First-principles data

Cs2NaRhCl6 in Fm-3m by r2SCAN → electron effective mass 0.81 m_e
Au4AgSn3 in Pmm2 by PET-OMat-S (machine-learned potential) → lowest optical phonon at the zone centre (negative if imaginary) 26.75 cm⁻¹
Be2SnGeP4 in I-4 by PBEsol → elastic Debye temperature 486.1 K
BaSe2 in I4/mmm by PBEsol → computed band gap 0.94 eV
Ti3Si2 in P4/mbm by HSE06 → volume 15.0 Å³/atom
KCuInGaTe4 in I-4 by PET-OMAD-S (machine-learned potential) → lowest optical phonon at the zone centre (negative if imaginary) 12.79 cm⁻¹
MoNi2 in Fd-3m by MS2 → volume 11.8 Å³/atom
Be3ZnSe4 in P-43m, +1.5% (110) biaxial strain by LDA+SOC → computed band gap 2.39 eV
TiPtSi in F-43m by MACE-MPA-0 (machine-learned potential) → volume 17.1 Å³/atom
KTlZn2F6 in Fm-3m by AM05 (remark: doubtful: it includes the strain energy of another functional's geometry) → energy of mixing from KZnF3 and TlZnF3 in the Pm-3m structure -0.342 meV/atom
Au2Sn in I4/mmm by PET-OMAD-S (machine-learned potential) → bulk modulus 105 GPa
La3Au3SbP2H3 in R3, constrained to the La3Au3SbAs2H3 lattice by HSE06 (remark: without LO-TO splitting) → highest zone-center phonon 1252 cm-1
AlZr3 in P63/mmc by SG4 → density of states within about 0.2 eV of the Fermi level 0.853 states/eV per atom
L12 Mn3Ge, -2% (001) biaxial strain by HSEsol (remark: doubtful) → energy relative to the unstrained cell 3.963 meV/atom, mean in-plane stress, positive in tension -1.894 GPa
SrMo2Si2C in P4/mmm by MACE-MPA-0 (machine-learned potential) → shear modulus (Hill average) 69.32 GPa, Young's modulus (Hill average) 177.8 GPa, elastic constant C11 280.5 GPa, elastic constant C12 121.8 GPa, elastic constant C13 65.60 GPa, elastic constant C33 197.1 GPa
K2NaLiTe2 in P-4m2 by PBEsol → shear modulus (Hill average) 10.36 GPa, Young's modulus (Hill average) 26.37 GPa, elastic constant C11 35.76 GPa, elastic constant C12 8.46 GPa, elastic constant C13 14.16 GPa
Pd2CuZn5 in I4/mmm by r2SCAN → volume 13.6 Å³/atom
Cs2GaF5 in P4/mmm by HSE06 → elastic constant C13 14.99 GPa, elastic constant C33 73.45 GPa, elastic constant C44 12.31 GPa, Poisson's ratio (Hill average) 0.268, longitudinal speed of sound in a polycrystal 3.160 km/s, transverse speed of sound in a polycrystal 1.780 km/s
Hg3Zn3Se2S2Te2 in Cm by PET-OMat-S (machine-learned potential) → volume 27.8 Å³/atom
ordered Al0.75Ga0.25O in P1, +1.2% axial strain in the [001] direction by r2SCAN → volume 14.8 Å³/atom
ordered Zn0.2Cd0.8S0.4Se0.6 in R3m by PET-MAD-S 1.6 (machine-learned potential) → formation energy -0.78 eV/atom
Zn3IrSn8 in Pm-3m by HSE06 → density of states within about 0.4 eV of the Fermi level 0.461 states/eV per atom
Cs2SrMg2S4 in C2/m by PBEsol (remark: doubtful) → hole mass (harmonic mean over directions) 1.512 m_e
InY2AlN4 in I-4 by r2SCAN → lowest optical phonon at the zone centre (negative if imaginary) 154.6 cm⁻¹